Simulation summary

* bare m-HfO<sub>2</sub>(001) surface, surface Hf atom (bonded to 4 O, and to Br of the adsorbate; 0.8 Å below the adsorbate-free surface's top heavy atom) beside reacted HBr (split into Br (on Hf) and H (on O)), coverage 0.95 × 10¹⁴ cm⁻²: r²SCAN+rVV10 (remark: the surface is metastable, as it has a lower form; other products may be lower) shortest Hf–O bond 1.91 Å, length of the longest hafnium–oxygen bond 2.16 Å, Hf–Br bond length to the adsorbate 2.57 Å